Calculated properties

transition-state theory on HSE06-D3(BJ)//r2SCAN+rVV10 predicts that the reaction Ru(tmm)(CO)3 → Ru(tmm)(CO)2* + CO (Ru(tmm)(CO)3 = tricarbonyl(trimethylenemethane)ruthenium) at a full inhibitor layer of acetic acid (bound by AcOH + OH* → C2H3O2* + H2O; 3.4 per nm²) on amorphous SiO2 with 4.1 OH per nm² (1.45 nm² cell, gas at 10 Pa) (remark: not checked against measurements; from a constrained structure, not a true saddle; one patch of a glass that a learned potential made; the constraint may raise the top; the slab has a lower form; with estimated vibrations) has a log10(k/s⁻¹) from the adsorbed state at 250 °C of -7.9.